DFT results

RuAl (ruthenium aluminide) [Pm-3m], point defect Cl<sub>i</sub>, in 1 bar HCl + 1 bar H<sub>2</sub>, provided no compound precipitates / RPBE on rescaled r2SCAN geometries (remark: not checked against measurements) / log10 of the chlorine solubility (atoms per host atom) at 100 °C: -84.6 / log10 of the chlorine solubility (atoms per host atom) at 400 °C: -49.3 / log10 of the chlorine solubility (atoms per host atom) at 800 °C: -32.8